Simulation summary

SnMgO2 [P21/m], neutral Sn vacancy, 32-atom cell, from the pure elements
functional: revPBE+D3(BJ)
remark: doubtful: it includes the strain energy of another functional's geometry
formation energy E_f: 4.2 eV

rutile GeO2, neutral point defect V_{Ge}, 24-atom cell, O-rich growth conditions
functional: SevenNet-l3i5 (machine-learned potential)
formation energy E_f: 6.6 eV

C15 CaAl2, neutral point defect O_{i}, 24-atom cell, Al-rich growth conditions
functional: SevenNet-l3i5 (machine-learned potential)
formation energy E_f: -3.7 eV

orthorhombic Mo2 Si6 Ti1 [C222], neutral point defect V_{Ti}, 36-atom cell, μi = μi(pure element)
functional: DFT-PBE
formation energy E_f: 3.1 eV